Simulation summary

According to GGA-PBEsol, SrCaSn2TeS3 (Pm) (remark: without LO-TO splitting) has a top optical phonon of 235 cm-1.